DFT results

Crystal  System  Method  Remark  Result
amorphous InGaZnO₄ with a low mass density of 5.53 g cm⁻³  In atom (bonded to 5 O; 3.85 Å from the defect) at an O vacancy holding one H (charge +1; as H on metal; the missing O was bonded to 1 In and 2 Zn; nearest metals Zn at 1.5 Å, Zn at 1.6 Å, In at 2.5 Å, Ga at 2.9 Å and Zn at 3.4 Å)  r²SCAN  such values missed their lab check, which had only other elements; a learned potential made the glass  quadrupole coupling C_Q of ¹¹⁵In -198 MHz; field-gradient asymmetry η 0.68
H* on Ru(0001) with 13.8 pre-adsorbed H* per nm²  cell cross-section 1.02 nm^2  optB88-vdW//rev-vdW-DF2  the same calculation in rev-vdW-DF2 missed its lab check on clean surfaces  formation energy (against H2(g)) -0.44 eV; change in adsorption energy from the clean surface (positive if weaker) 0.11 eV
gas-phase dissociative electron attachment e⁻ + Zr(MeCp)2(OMe) → Zr(MeCp)(OMe) + MeCp⁻  -  r2SCAN-D4//ωB97X-D3(BJ)  not checked against measurements  thermochemical threshold energy at 0 K 2.66 eV
amorphous Al2O3 with 7.2 OH per nm², carrying the product of MoCl5 → MoCl4* + Cl* (with one of the surface's O pulled off it and onto the Mo in the product's settled form, so that the unit has no bond to the surface)  reaction MoOCl4* + H2 → MoHOCl3* + HCl, simulation cell cross-section 1.11 nm²  r2SCAN+rVV10  not checked against measurements; one patch of a glass that a learned potential made; the precursor's own reaction is doubtful; the slab has a lower form  activation barrier (from the adsorbed state) 1.01 eV; transition-state energy (relative to the separated reactants) 0.95 eV; reaction energy (from the separated reactants to the adsorbed products) 0.83 eV; reaction energy (from the separated reactants to the separated products) 1.34 eV; desorption energy of the gaseous product 0.51 eV